{"formula": "Li6Ca14P6SI14", "sg": "P-3", "xc": "DFT (r2SCAN)", "V/N [A^3/atom]": 29.3}
{"formula": "PtIr2O6", "sg": "No. 14", "xc": "DFT (r2SCAN)", "V/N [A^3/atom]": 10.7}